{"formula": "L12 PdCu3", "sg": "Pm-3m", "xc": "r²SCAN with spin–orbit coupling", "remark": "not checked against measurements", "ρ₀λ product (constant mean free path approximation) [×10⁻¹⁶ Ω m²]": 8.29}
{"formula": "Ba2Pd", "sg": "Pnma, #62", "case": "r2SCAN structure, axes b < a < c", "xc": "LAK", "a-axis ρ₀λ figure of merit in the constant-mean-free-path approximation [×10⁻¹⁶ Ω m²]": 25.6, "(ρ₀λ)_b, constant mean free path [×10⁻¹⁶ Ω m²]": 27.3, "c-axis ρ₀λ figure of merit in the constant-mean-free-path approximation [×10⁻¹⁶ Ω m²]": 60.3, "resistivity × mean free path (constant MFP, based on direction-averaged conductivity) [×10⁻¹⁶ Ω m²]": 32.5}
{"formula": "InTaS2", "sg": "P6_3/mmc, #194", "case": "r2SCAN structure", "xc": "LAK", "remark": "without dispersion, so weakly bound layers or chains may lie too far apart", "a-axis ρ₀λ figure of merit in the constant-mean-free-path approximation [×10⁻¹⁶ Ω m²]": 16.9, "c-axis ρ₀λ figure of merit in the constant-mean-free-path approximation [×10⁻¹⁶ Ω m²]": 38.6, "resistivity × mean free path (constant MFP, based on direction-averaged conductivity) [×10⁻¹⁶ Ω m²]": 20.8}
{"formula": "shandite-type Ni3In2S2", "case": "r2SCAN structure", "xc": "LAK", "a-axis ρ₀λ figure of merit in the constant-mean-free-path approximation [×10⁻¹⁶ Ω m²]": 16.0, "c-axis ρ₀λ figure of merit in the constant-mean-free-path approximation [×10⁻¹⁶ Ω m²]": 37.6, "resistivity × mean free path (constant MFP, based on direction-averaged conductivity) [×10⁻¹⁶ Ω m²]": 19.8}
{"formula": "Sr5Al9", "sg": "R-3m, #166", "case": "r2SCAN structure", "xc": "r²SCAN with spin–orbit coupling", "a-axis ρ₀λ figure of merit in the constant-mean-free-path approximation [×10⁻¹⁶ Ω m²]": 18.9, "c-axis ρ₀λ figure of merit in the constant-mean-free-path approximation [×10⁻¹⁶ Ω m²]": 88.5, "resistivity × mean free path (constant MFP, based on direction-averaged conductivity) [×10⁻¹⁶ Ω m²]": 25.6}
{"formula": "full-Heusler Ni2ZrSn", "case": "r2SCAN structure", "xc": "LAK", "ρ₀λ product (constant mean free path approximation) [×10⁻¹⁶ Ω m²]": 14.2}
{"formula": "CaPt2Ge2", "sg": "P4/nmm, #129", "case": "r2SCAN structure", "xc": "HSE06", "a-axis ρ₀λ figure of merit in the constant-mean-free-path approximation [×10⁻¹⁶ Ω m²]": 9.88, "c-axis ρ₀λ figure of merit in the constant-mean-free-path approximation [×10⁻¹⁶ Ω m²]": 51.8, "resistivity × mean free path (constant MFP, based on direction-averaged conductivity) [×10⁻¹⁶ Ω m²]": 13.5}
{"formula": "Nb3Si2", "sg": "P4/mbm, #127", "case": "r2SCAN structure", "xc": "HSE06", "a-axis ρ₀λ figure of merit in the constant-mean-free-path approximation [×10⁻¹⁶ Ω m²]": 11.6, "c-axis ρ₀λ figure of merit in the constant-mean-free-path approximation [×10⁻¹⁶ Ω m²]": 20.4, "resistivity × mean free path (constant MFP, based on direction-averaged conductivity) [×10⁻¹⁶ Ω m²]": 13.5}
{"formula": "Li2MgPb", "sg": "Fm-3m, #225", "case": "r2SCAN structure", "xc": "LAK", "ρ₀λ product (constant mean free path approximation) [×10⁻¹⁶ Ω m²]": 17.7}
{"formula": "L12 Mg3In", "case": "r2SCAN structure", "xc": "r2SCAN", "ρ₀λ product (constant mean free path approximation) [×10⁻¹⁶ Ω m²]": 9.64}
{"formula": "LaMg2Ni", "sg": "Cmcm", "case": "r2SCAN structure, axes a < c < b", "xc": "LAK", "a-axis ρ₀λ figure of merit in the constant-mean-free-path approximation [×10⁻¹⁶ Ω m²]": 13.2, "(ρ₀λ)_b, constant mean free path [×10⁻¹⁶ Ω m²]": 37.8, "c-axis ρ₀λ figure of merit in the constant-mean-free-path approximation [×10⁻¹⁶ Ω m²]": 22.9, "resistivity × mean free path (constant MFP, based on direction-averaged conductivity) [×10⁻¹⁶ Ω m²]": 20.6}
{"formula": "ScAu2", "sg": "I4/mmm", "case": "r2SCAN structure", "xc": "PBEsol", "a-axis ρ₀λ figure of merit in the constant-mean-free-path approximation [×10⁻¹⁶ Ω m²]": 15.8, "c-axis ρ₀λ figure of merit in the constant-mean-free-path approximation [×10⁻¹⁶ Ω m²]": 16.7, "resistivity × mean free path (constant MFP, based on direction-averaged conductivity) [×10⁻¹⁶ Ω m²]": 16.1}
{"formula": "Zr2Cu", "sg": "C2/m", "case": "r2SCAN structure, axes b < c < a", "xc": "r²SCAN with spin–orbit coupling", "resistivity × mean free path (constant MFP, based on direction-averaged conductivity) [×10⁻¹⁶ Ω m²]": 15.7}
{"formula": "YPdGa2", "sg": "Cmcm", "case": "r2SCAN structure, axes a < c < b", "xc": "HSE06", "a-axis ρ₀λ figure of merit in the constant-mean-free-path approximation [×10⁻¹⁶ Ω m²]": 14.4, "(ρ₀λ)_b, constant mean free path [×10⁻¹⁶ Ω m²]": 17.5, "c-axis ρ₀λ figure of merit in the constant-mean-free-path approximation [×10⁻¹⁶ Ω m²]": 16.0, "resistivity × mean free path (constant MFP, based on direction-averaged conductivity) [×10⁻¹⁶ Ω m²]": 15.8}
{"formula": "LaB6", "sg": "Pm-3m, #221", "case": "r2SCAN structure", "xc": "PBEsol", "ρ₀λ product (constant mean free path approximation) [×10⁻¹⁶ Ω m²]": 16.3}
{"formula": "ZrNiGa", "sg": "P-62m, #189", "xc": "r2SCAN", "remark": "not checked against measurements; the phonons aren't converged; the lattice has imaginary phonons at 295 K in one or more functionals", "a-axis ρ₀λ figure of merit in the constant-mean-free-path approximation [×10⁻¹⁶ Ω m²]": 223, "c-axis ρ₀λ figure of merit in the constant-mean-free-path approximation [×10⁻¹⁶ Ω m²]": 9.07, "orientation-averaged ρ₀λ figure of merit in the constant-mean-free-path approximation [×10⁻¹⁶ Ω m²]": 25.2}